formula; space group; system; theory; remark; surface energy [J m⁻²]
Ti3Nb3Bi2; R32; (10-10) surface, 4.3 Å film; SevenNet-0 (machine-learned potential); -; 1.22
GaAlWO6; P-421m; (100) surface, 9.2 Å film; SevenNet-0 (machine-learned potential); -; 1.02
SrCuSb; P63/mmc, no. 194; (11-20) surface, film 4.5 angstroms in thickness; DFT-PBE; doubtful: it includes the strain energy of another functional's geometry; 0.69
ordered TaAs0.5P0.5; Imm2, no. 44; (010) surface, film 8.5 angstroms in thickness; MACE-MPA-0 (machine-learned potential); -; 2.22
Co6MoSi6; P6/mmm, no. 191; (10-11) surface, film 11.0 angstroms in thickness; DFT-PBE; -; 2.10
Ga2AlP2Sb; P3m1, no. 156; (11-20) surface, film 6.0 angstroms in thickness; PBE+D3; doubtful: it includes the strain energy of another functional's geometry; 0.81
ordered In0.5Ga0.5Sb; Pmn21, no. 31; (100) surface, film 8.8 angstroms in thickness; DFT-PBEsol; doubtful: it includes the strain energy of another functional's geometry; 0.41
ordered AlAs0.5P0.5; Pmc21, no. 26; (010) surface, film 13.6 angstroms in thickness; DFT-r2SCAN; doubtful: it includes the strain energy of another functional's geometry; 0.81
fluorite-type CoSi2; Fm-3m, no. 225; (111) surface, film 9.2 angstroms in thickness; SevenNet-0 (machine-learned potential); -; 0.90
Ta5MoC6; C2/m; (100) surface, 4.7 Å film; DFT-PBEsol; -; 3.71
NiPt; R-3m, no. 166; (11-20) surface, film 8.0 angstroms in thickness; PET-OMat-S (machine-learned potential); -; 2.28
Ge2SiC; P3m1, no. 156; (11-20) surface, film 9.0 angstroms in thickness; DFT-PBE; -; 0.58
Na4IrO4; I4/m, no. 87; (001) surface, film 7.0 angstroms in thickness; DFT-PBE; doubtful: it includes the strain energy of another functional's geometry; 0.49
KBiS2; R-3m, no. 166; (11-20) surface, film 10.4 angstroms in thickness; DFT-PBEsol; doubtful: it includes the strain energy of another functional's geometry; 0.49
K2PdO2; Immm, no. 71; (010) surface, film 10.5 angstroms in thickness; DFT (LDA); doubtful: it includes the strain energy of another functional's geometry; 0.63
GaAlNAs; P3m1, no. 156; (11-20) surface, film 5.3 angstroms in thickness; DFT-PBEsol; -; 0.47
NbMoCN; P63mc; (11-20) surface, 4.4 Å film; DFT-PBE; -; 2.86
HfZrO4; P21/m; (010) surface, 5.4 Å film; LAK; doubtful: it includes the strain energy of another functional's geometry; 1.92
rutile GeO2; P42/mnm; (100) surface, 8.9 Å film; DFT-PBEsol; -; 1.11
LaIrGe3; I4mm, no. 107; (100) surface, film 4.5 angstroms in thickness; revPBE; doubtful: it includes the strain energy of another functional's geometry; 0.93
ordered In0.5Al0.5N; Pmc21, no. 26; (010) surface, film 17.3 angstroms in thickness; MACE-MPA-0 (machine-learned potential); -; 1.45
W2MoSi6; C222, no. 21; (001) surface, film 6.6 angstroms in thickness; WC; doubtful: it includes the strain energy of another functional's geometry; 2.27
MgZnO2; R-3m; (11-20) surface, 8.9 Å film; DFT (LDA); -; 2.10
TiCu; P-6m2, no. 187; (11-20) surface, film 8.1 angstroms in thickness; DFT-PBE; -; 1.51